La2YLuO6 (Pm, No. 6), biaxial ε∥ = +0.8%, (100) plane by DFT-HSE06 -> computed smallest direct gap 5.563 eV